We ran DFT-HSE06 on the (100) surface of BaHCl (P4/nmm) (4.4 Å film) and found that its electron affinity is 1.3 eV.
When a (100)-oriented Ga3AsSb2 surface (Imm2) (6.4 Å film) is calculated with DFT-HSE06, the electron affinity is 4.3 eV.